{"compound": "Ba2IrSbO6", "space_group": "Fm-3m, No. 225", "method": "HSE06", "ΔHf [eV atom⁻¹]": -1.84}
{"compound": "TlIn5GaO9F3", "space_group": "P1, No. 1", "method": "r²SCAN+rVV10", "ΔHf [eV atom⁻¹]": -1.99}
{"compound": "rubidium chromium oxide (Rb3Cr7O12)", "space_group": "C2/m, No. 12", "method": "r2SCAN", "ΔHf [eV atom⁻¹]": -2.24}
{"compound": "TaNi5Bi2 intermetallic", "space_group": "I4/mmm, No. 139", "method": "r²SCAN+rVV10", "ΔHf [eV atom⁻¹]": -0.07}
{"compound": "Ti4C3Bi", "space_group": "P21/m, No. 11", "method": "r2SCAN", "ΔHf [eV atom⁻¹]": -0.77}
{"compound": "Zr8C7As2", "space_group": "P-3m1, No. 164", "method": "r2SCAN", "ΔHf [eV atom⁻¹]": -0.91}
{"compound": "yttrium iridium germanide (Y3IrGe2)", "space_group": "Pnma, No. 62", "method": "r2SCAN", "ΔHf [eV atom⁻¹]": -0.98}
{"compound": "magnesium manganese gold telluride (MgMnAuTe6)", "space_group": "Pca21, No. 29", "method": "r2SCAN", "ΔHf [eV atom⁻¹]": -0.34}